Computed values

* AgRb2F5 (P4/mmm): DFT (r2SCAN) mean on site force constant (Rb) 26 N/m, mean on site force constant (Ag) 414 N/m, mean on site force constant (F) 81 N/m
* chalcopyrite SnMgAs2 (I-42d): r2SCAN+rVV10 mean on site force constant (Mg) 94 N/m, mean on site force constant (Sn) 168 N/m, mean on site force constant (As) 140 N/m
* YIn(AsO4)2 (I-4m2): DFT (r2SCAN) mean on site force constant (Y) 267 N/m, mean on site force constant (In) 178 N/m, mean on site force constant (As) 787 N/m, mean on site force constant (O) 267 N/m
* Cu2InAlSe2S2 (P1): DFT (r2SCAN) mean on site force constant (Cu) 58 N/m, mean on site force constant (In) 148 N/m, mean on site force constant (Al) 177 N/m, mean on site force constant (Se) 142 N/m, mean on site force constant (S) 154 N/m
* PdLaSbO6 (P312): DFT (r2SCAN) mean on site force constant (La) 143 N/m, mean on site force constant (Pd) 630 N/m, mean on site force constant (Sb) 564 N/m, mean on site force constant (O) 218 N/m
* FeAsP (Pmn21): DFT (r2SCAN) mean on site force constant (Fe) 294 N/m, mean on site force constant (As) 219 N/m, mean on site force constant (P) 228 N/m
* SnZr2Ca3N6 (C2/m): DFT (r2SCAN) mean on site force constant (Ca) 150 N/m, mean on site force constant (Zr) 242 N/m, mean on site force constant (Sn) 211 N/m, mean on site force constant (N) 169 N/m
* Ti5CN4 (R-3m): DFT (r2SCAN) mean on site force constant (Ti) 213 N/m, mean on site force constant (C) 282 N/m, mean on site force constant (N) 231 N/m
* Al2Fe3Si3 (P-1): DFT (r2SCAN) mean on site force constant (Fe) 281 N/m, mean on site force constant (Al) 177 N/m, mean on site force constant (Si) 219 N/m
* frohbergite (iron ditelluride): DFT (r2SCAN) mean on site force constant (Fe) 198 N/m, mean on site force constant (Te) 170 N/m
* LaSrAsSe (R3m): r2SCAN+rVV10 mean on site force constant (Sr) 74 N/m, mean on site force constant (La) 110 N/m, mean on site force constant (As) 95 N/m, mean on site force constant (Se) 70 N/m
* NiAs-type chromium monotelluride (P63/mmc): DFT (r2SCAN) mean on site force constant (Cr) 65 N/m, mean on site force constant (Te) 80 N/m
* Ti3Y4GeO14 (R-3m): DFT (r2SCAN) mean on site force constant (Y) 207 N/m, mean on site force constant (Ti) 298 N/m, mean on site force constant (Ge) 383 N/m, mean on site force constant (O) 206 N/m
* Y15GdO24 (C2): DFT (r2SCAN) mean on site force constant (Gd) 253 N/m, mean on site force constant (Y) 247 N/m, mean on site force constant (O) 163 N/m
* marcasite ruthenium diphosphide: DFT (r2SCAN) mean on site force constant (Ru) 335 N/m, mean on site force constant (P) 240 N/m
* Al2Sr3P4 (Pnnm): r2SCAN+rVV10 mean on site force constant (Sr) 86 N/m, mean on site force constant (Al) 142 N/m, mean on site force constant (P) 127 N/m